First-principles data

ωB97X-D3(BJ) run on ligand redistribution BBr₃(g) + Al(CH₃)₃(g) → BBr₂CH₃(g) + Al(CH₃)₂Br(g) finished: activation entropy at 298 K and 1 bar (from separated reactants, singlet path) = -175.6 J/(mol K), zero-point contribution to the activation enthalpy (from separated reactants, singlet path) = 5.4 kJ/mol
ωB97X-D3(BJ) run on the gas-phase ligand exchange SiCl4 + AlI3 → SiCl3I + AlClI2 finished: activation entropy at 298 K and 1 bar (from separated reactants, singlet path) = -171.0 J/(mol K), zero-point contribution to the activation enthalpy (from separated reactants, singlet path) = 1.2 kJ/mol
ωB97X-D3(BJ) run on gas-phase reaction Mo(MeCp)(CO)2(NO) + Si(OH)(NH2)3 → Mo(OSi(NH2)3)(CO)2(NO) + MeCpH, second reactant: a molecular model of a silanol on nitride; surface modeled: silicon nitride; MeCpH: 1-methylcyclopentadiene (remark: another of the model's groups binds in the highest saddle, which may lie too low) finished: activation entropy at 298 K and 1 bar (from separated reactants, singlet path) = -216.7 J/(mol K), zero-point contribution to the activation enthalpy (from separated reactants, singlet path) = -6.2 kJ/mol
ωB97X-D3(BJ) run on the gas-phase oxidative addition Ru(CO)3 + CH3OH → RuH(CH3O)(CO)3 finished: activation entropy at 298 K and 1 bar (from separated reactants, singlet path) = -167.4 J/(mol K), zero-point contribution to the activation enthalpy (from separated reactants, singlet path) = -5.6 kJ/mol
ωB97X-D3(BJ) run on gas-phase oxidative addition MoCp2 + CH4 → MoH(CH3)Cp2 finished: activation entropy at 298 K and 1 bar (from separated reactants, singlet path) = -171.2 J/(mol K), zero-point contribution to the activation enthalpy (from separated reactants, singlet path) = 6.4 kJ/mol
ωB97X-D3(BJ) run on gas-phase reaction MoOCl4 + C6H5OH → Mo(OC6H5)(OH)Cl4, second reactant: a molecular model of a phenolic hydroxyl; surface modeled: an oxidised carbon mask, or a resist finished: activation entropy at 298 K and 1 bar (from separated reactants, singlet path) = -182.3 J/(mol K), zero-point contribution to the activation enthalpy (from separated reactants, singlet path) = -6.5 kJ/mol
ωB97X-D3(BJ) run on gas-phase abstraction Ru(C2H5)Cp(CO)2 + OH → Ru(C2H4)Cp(CO)2 + H2O finished: activation entropy at 298 K and 1 bar (from separated reactants, doublet path) = -140.1 J/(mol K), zero-point contribution to the activation enthalpy (from separated reactants, doublet path) = -2.7 kJ/mol
ωB97X-D3(BJ) run on the gas-phase abstraction Ru(dmbd)(CO)3 + H → Ru(CH3C(CH2)C(CH2)CH2)(CO)3 + H2, dmbd: 2,3-dimethylbutadiene finished: activation entropy at 298 K and 1 bar (from separated reactants, doublet path) = -95.8 J/(mol K), zero-point contribution to the activation enthalpy (from separated reactants, doublet path) = -6.4 kJ/mol
ωB97X-D3(BJ) run on ligand redistribution Zn(C₂H₅)₂(g) + Si₂H₆(g) → ZnH(C₂H₅)(g) + CH₃CH₂SiH₂SiH₃(g) finished: activation entropy at 298 K and 1 bar (from separated reactants, singlet path) = -177.4 J/(mol K), zero-point contribution to the activation enthalpy (from separated reactants, singlet path) = 5.2 kJ/mol
ωB97X-D3(BJ) run on the gas-phase protolysis MoH2Cp2 + HCOOH → MoH2(HCOO)Cp + CpH finished: activation entropy at 298 K and 1 bar (from separated reactants, triplet path) = -133.4 J/(mol K), zero-point contribution to the activation enthalpy (from separated reactants, triplet path) = -19.6 kJ/mol
ωB97X-D3(BJ) run on gas-phase silylation reaction SiCl₄ + SiHCl₃ → Si₂Cl₆ + HCl finished: activation entropy at 298 K and 1 bar (from separated reactants, singlet path) = -154.8 J/(mol K), zero-point contribution to the activation enthalpy (from separated reactants, singlet path) = -6.5 kJ/mol
ωB97X-D3(BJ) run on the gas-phase protolysis SiH2Cl2 + HI → SiH2ClI + HCl finished: activation entropy at 298 K and 1 bar (from separated reactants, singlet path) = -135.4 J/(mol K), zero-point contribution to the activation enthalpy (from separated reactants, singlet path) = 2.7 kJ/mol
ωB97X-D3(BJ) run on the gas-phase silylation MoI4 + SiH4 → Mo(SiH3)I3 + HI finished: activation entropy at 298 K and 1 bar (from separated reactants, triplet path) = -115.3 J/(mol K), zero-point contribution to the activation enthalpy (from separated reactants, triplet path) = -3.6 kJ/mol
ωB97X-D3(BJ) run on gas-phase reaction HfI₄ + CH₃OH → Hf(CH₃O)I₃ + HI finished: activation entropy at 298 K and 1 bar (from separated reactants, singlet path) = -146.7 J/(mol K), zero-point contribution to the activation enthalpy (from separated reactants, singlet path) = -12.8 kJ/mol
ωB97X-D3(BJ) run on gas-phase oxidative addition RhCp + H2O → RhHCp(OH) finished: activation entropy at 298 K and 1 bar (from separated reactants, triplet path) = -124.3 J/(mol K), zero-point contribution to the activation enthalpy (from separated reactants, triplet path) = -4.7 kJ/mol
ωB97X-D3(BJ) run on bimolecular gas-phase addition step Si₂H₆ + WO₂Cl₂ → WO(SiH₃O)(SiH₃)Cl₂ finished: activation entropy at 298 K and 1 bar (from separated reactants, singlet path) = -174.0 J/(mol K), zero-point contribution to the activation enthalpy (from separated reactants, singlet path) = 9.1 kJ/mol
ωB97X-D3(BJ) run on gas-phase ligand exchange Si(CH3)3(N(CH3)2) + BH3 → SiH(CH3)3 + BH2N(CH3)2 finished: activation entropy at 298 K and 1 bar (from separated reactants, singlet path) = -174.5 J/(mol K), zero-point contribution to the activation enthalpy (from separated reactants, singlet path) = 19.8 kJ/mol
ωB97X-D3(BJ) run on gas-phase ligand exchange MoH2Cp2 + AlH3 → MoH3Cp + AlH2Cp finished: activation entropy at 298 K and 1 bar (from separated reactants, triplet path) = -132.4 J/(mol K), zero-point contribution to the activation enthalpy (from separated reactants, triplet path) = 4.2 kJ/mol
ωB97X-D3(BJ) run on the gas-phase ligand exchange Ir(CH2CHCH2)(CO)3 + BH3 → IrH(CO)3 + BH2CH2CHCH2 finished: activation entropy at 298 K and 1 bar (from separated reactants, singlet path) = -119.6 J/(mol K), zero-point contribution to the activation enthalpy (from separated reactants, singlet path) = 3.4 kJ/mol
ωB97X-D3(BJ) run on gas-phase reaction CoCp(CO)2 + Si(OH)4 → Co(OSi(OH)3)(CO)2 + CpH, second reactant: a molecular model of a silanol, in a model with no Si-H; surface modeled: silica finished: activation entropy at 298 K and 1 bar (from separated reactants, singlet path) = -176.5 J/(mol K), zero-point contribution to the activation enthalpy (from separated reactants, singlet path) = -11.0 kJ/mol
ωB97X-D3(BJ) run on gas-phase silylation reaction MoO₂Cl₂ + Si₂Cl₆ → MoO₂(SiCl₃)Cl + SiCl₄ finished: activation entropy at 298 K and 1 bar (from separated reactants, singlet path) = -197.7 J/(mol K), zero-point contribution to the activation enthalpy (from separated reactants, singlet path) = 2.3 kJ/mol
ωB97X-D3(BJ) run on the gas-phase reaction MoO2Br2 + SiH3NHSiH3 → MoO(N(SiH3)2)(OH)Br2, second reactant: a molecular model of an imide bridge; surface modeled: silicon nitride finished: activation entropy at 298 K and 1 bar (from separated reactants, singlet path) = -194.4 J/(mol K), zero-point contribution to the activation enthalpy (from separated reactants, singlet path) = -4.9 kJ/mol
ωB97X-D3(BJ) run on gas-phase silylation reaction MoO₂F₂ + SiH₄ → MoO₂(SiH₃)F + HF finished: activation entropy at 298 K and 1 bar (from separated reactants, singlet path) = -129.7 J/(mol K), zero-point contribution to the activation enthalpy (from separated reactants, singlet path) = -1.4 kJ/mol
ωB97X-D3(BJ) run on ligand redistribution TaCl₅(g) + SiH(CH₃)₃(g) → TaHCl₄(g) + SiCl(CH₃)₃(g) finished: activation entropy at 298 K and 1 bar (from separated reactants, singlet path) = -170.5 J/(mol K), zero-point contribution to the activation enthalpy (from separated reactants, singlet path) = 4.0 kJ/mol